Simulation summary

Compound & Case & Functional & Remark & Result \\
\hline
single O atom inserted into amorphous W50Si20N30 & mean over cells, without zero-point energy & r2SCAN & not checked against measurements; a learned potential made the glass & solution energy per atom at the energetically most favourable site, relative to spin-triplet O2(g) -3.27 eV \\
single F atom inserted into amorphous Ir45Ta55 & in one cell, at the most stable site, with nearby atoms Ta 2.12, Ta 2.13, Ta 2.15, Ta 2.67 Å away, without zero-point energy & RPBE on rescaled r²SCAN geometries & not checked against measurements; a learned potential made the glass & dissolution energy per atom from gaseous F2 at the most stable site -2.32 eV \\